Simulation summary

[N12] Si3C [P-6m2, No. 187] (remark: doubtful): average DOS within approximately ±0.2 eV of the Fermi level = 0.117 states/eV per atom
[r2SCAN+rVV10] Nb5Ta6 (100) surface [C2/m, No. 12], 11.7 Å film: average DOS within approximately ±0.2 eV of the Fermi level = 1.220 states/eV per atom